DFT results

Within ωB97M-V//ωB97X-D3(BJ), the gas-phase dissociation AlH(iBu)⁻ → Al(iBu) + H⁻ (remark: not checked against measurements) is found to have a dissociation energy at 0 K of 2.24 eV.

Within ωB97M-V//ωB97X-D3(BJ), the NbF4(CO) + F⁺ dissociation channel of the isolated, rearranged NbF5(CO)⁺ ion (remark: not checked against measurements) is found to have a dissociation energy at 0 K of 10.77 eV.

Within ωB97M-V//ωB97X-D3(BJ), the gas-phase dissociation B(SMe)3⁺ → B(SMe)2 + SMe⁺ (remark: not checked against measurements) is found to have a dissociation energy at 0 K of 4.80 eV.

Within ωB97M-V//ωB97X-D3(BJ), the gas-phase dissociation Mo(CO)4(NMe3)⁺ (rearranged) → Mo(CO)3(NMe3) + CO⁺ (remark: not checked against measurements; far from the other functionals) is found to have a dissociation energy at 0 K of 8.82 eV.

cleavage of free AlFBr⁺ into AlF and Br with the charge retained on the Br fragment was studied in ωB97M-V//ωB97X-D3(BJ) (remark: not checked against measurements), where its dissociation energy at 0 K equals 5.74 eV.

the gas-phase dissociation Al(O2CH)3⁻ (rearranged) → Al(O2CH)2 + O2CH⁻ was studied in ωB97M-V//ωB97X-D3(BJ) (remark: not checked against measurements; the ion is at best metastable), where its dissociation energy at 0 K equals 2.53 eV.

the gas-phase dissociation Si(OH)2(OMe)2⁺ → Si(OH)2(OMe) + OCH3⁺ (rearranged) was studied in ωB97M-V//ωB97X-D3(BJ) (remark: not checked against measurements), where its dissociation energy at 0 K equals 2.72 eV.

Within ωB97M-V//ωB97X-D3(BJ), the gas-phase dissociation MoOCl(OtBu)⁻ → MoCl(OtBu)⁻ + O (remark: not checked against measurements) is found to have a dissociation energy at 0 K of 6.81 eV.

F loss from GaF2I⁺ to give GaFI⁺ in the gas phase was studied in ωB97M-V//ωB97X-D3(BJ) (remark: not checked against measurements), where its dissociation energy at 0 K equals 2.87 eV.

Within ωB97M-V//ωB97X-D3(BJ), the gas-phase dissociation Co(CO)2(NO)(NCMe)⁺ → Co(CO)(NO)(NCMe) + CO⁺ (NCMe: acetonitrile) (remark: not checked against measurements; spin-contaminated) is found to have a dissociation energy at 0 K of 8.84 eV.

Within ωB97M-V//ωB97X-D3(BJ), the gas-phase dissociation GeOBr⁻ → GeO + Br⁻ (remark: not checked against measurements) is found to have a dissociation energy at 0 K of 1.12 eV.

Within ωB97M-V//ωB97X-D3(BJ), the gas-phase dissociation RuEt(CO)2⁺ → Ru(CO)2⁺ + C2H5 (remark: not checked against measurements) is found to have a dissociation energy at 0 K of 2.85 eV.

Within ωB97M-V//ωB97X-D3(BJ), the gas-phase dissociation MoCpBr⁺ → MoBr⁺ + Cp (remark: not checked against measurements; unsure, as CCSD(T) disagrees) is found to have a dissociation energy at 0 K of 5.13 eV.

Within ωB97M-V//ωB97X-D3(BJ), the gas-phase dissociation ZnCl2(NHMe2)⁺ (in loosely held pieces) → ZnCl(NHMe2) + Cl⁺ (remark: not checked against measurements) is found to have a dissociation energy at 0 K of 8.79 eV.

the gas-phase dissociation GaCl2(NEtMe)⁻ → GaCl2 + NEtMe⁻ was studied in ωB97M-V//ωB97X-D3(BJ) (remark: not checked against measurements), where its dissociation energy at 0 K equals 3.73 eV.

Within ωB97M-V//ωB97X-D3(BJ), the gas-phase dissociation MgCl(NEt2)⁻ → Mg(NEt2)⁻ + Cl (remark: not checked against measurements) is found to have a dissociation energy at 0 K of 4.34 eV.

Within ωB97M-V//ωB97X-D3(BJ), cleavage of free RuHF3⁺ into RuHF2 and F with the charge retained on the F fragment (remark: not checked against measurements) is found to have a dissociation energy at 0 K of 9.99 eV.

Within ωB97M-V//ωB97X-D3(BJ), the gas-phase dissociation TeH(OMe)⁻ → Te(OMe)⁻ + H (remark: not checked against measurements) is found to have a dissociation energy at 0 K of 1.46 eV.

the gas-phase dissociation nPrNH2⁺ → C2H5 + CH2NH2⁺ (parent molecule: propylamine) was studied in ωB97M-V//ωB97X-D3(BJ) (remark: not checked against measurements), where its dissociation energy at 0 K equals 1.01 eV.

Within ωB97M-V//ωB97X-D3(BJ), the gas-phase dissociation Hf(NH2)3(NMe2)⁺ → Hf(NH2)2(NMe2)⁺ + NH2 (remark: not checked against measurements) is found to have a dissociation energy at 0 K of 2.98 eV.

GeH3 neutral loss (Ta(GeH3)Cl4⁻ → TaCl4⁻, gas phase) was studied in ωB97M-V//ωB97X-D3(BJ) (remark: not checked against measurements; a ground state's spin is unsure), where its dissociation energy at 0 K equals 2.32 eV.

Within ωB97M-V//ωB97X-D3(BJ), gas-phase cleavage of SnH2(NH2)⁺ into SnH2 and NH2 with charge retention on NH2 (remark: not checked against measurements) is found to have a dissociation energy at 0 K of 6.28 eV.

Within ωB97M-V//ωB97X-D3(BJ), the gas-phase dissociation C2F5COF⁻ → CF2CF2CFO⁻ + F (parent molecule: pentafluoropropionyl fluoride) (remark: not checked against measurements) is found to have a dissociation energy at 0 K of 3.72 eV.

Within ωB97M-V//ωB97X-D3(BJ), F loss from HfF3(NH3)⁺ to give HfF2(NH3)⁺ in the gas phase (remark: not checked against measurements) is found to have a dissociation energy at 0 K of 6.85 eV.